DFT results

Task: estimate the rev-vdW-DF2 result for an ordered monolayer of the thiol C11H25NS (R-SH → RS* + H*, R = 11-aminoundecyl, H* on a surface anion) on bare monoclinic HfO2(001) (remark: not checked against measurements; the surface may rebuild to a lower form; a small difference, which magnifies errors).
Answer: reaction energy per added molecule (on going from 2.53 to 3.79 per nm², negative if favourable) -2.7 eV

Q: What does rev-vdW-DF2 give for an ordered monolayer of the carboxylic acid C13H10O2 (R-COOH → RCOO* + ½ H2, R = biphenyl-4-yl) on adsorbate-free Ir(111) surface (remark: not checked against measurements; a thicker slab probably binds a little more strongly; a small difference, which magnifies errors)?
A: The reaction energy per added molecule (on going from 3.93 to 4.49 per nm², negative if favourable) is -1.5 eV and the reaction energy per added molecule (on going from 4.49 to 5.24 per nm², negative if favourable) is -0.8 eV.

Task: estimate the r²SCAN+rVV10 on rev-vdW-DF2 geometries result for an ordered monolayer of the thiol C8H18S (R-SH → RS* + ½ H2, R = octyl) on adsorbate-free Re(0001) surface (remark: not checked against measurements; a small difference, which magnifies errors).
Answer: reaction energy per added molecule (on going from 3.81 to 4.36 per nm², negative if favourable) -2.1 eV and reaction energy per added molecule (on going from 4.36 to 5.08 per nm², negative if favourable) -1.6 eV

Task: estimate the BEEF-vdW on rev-vdW-DF2 geometries result for an ordered monolayer of the phosphonic acid C6H7O3P (R-PO(OH)2 → RPO3H* + ½ H2, R = phenyl) on adsorbate-free Ta(110) surface (remark: not checked against measurements; a small difference, which magnifies errors; at one density or more, a proton has passed between the heads, so the equation gives their average form; at one density or more, a ring has leant over, and binds through its carbons).
Answer: reaction energy per added molecule (on going from 4.35 to 5.21 per nm², negative if favourable) -0.7 eV

Task: estimate the rev-vdW-DF2 result for an ordered monolayer of the carboxylic acid C19H38O2 (R-COOH → RCOO* + H*, R = octadecyl, H* on a surface anion) on bare tetragonal SrTiO3(001), TiO2-ended (remark: not checked against measurements; a small difference, which magnifies errors).
Answer: reaction energy per added molecule (on going from 3.30 to 4.95 per nm², negative if favourable) -2.3 eV

Task: estimate the rev-vdW-DF2 result for an ordered monolayer of the phosphonic acid C12H27O3P (R-PO(OH)2 → RPO3H* + ½ H2, R = dodecyl) on adsorbate-free Ni(111) surface (remark: not checked against measurements; a small difference, which magnifies errors).
Answer: reaction energy per added molecule (on going from 3.21 to 3.85 per nm², negative if favourable) -2.1 eV and reaction energy per added molecule (on going from 3.85 to 4.81 per nm², negative if favourable) -2.8 eV

Q: What does r²SCAN+rVV10 on rev-vdW-DF2 geometries give for an ordered monolayer of the amine C4H11N (R-NH2 → RNH2*, R = butyl) on bare rutile SnO2(110) (remark: not checked against measurements; sensitive to the slab's thickness; a small difference, which magnifies errors; at one density or more, not every molecule is bonded to the surface)?
A: The reaction energy per added molecule (on going from 3.11 to 4.66 per nm², negative if favourable) is -0.5 eV.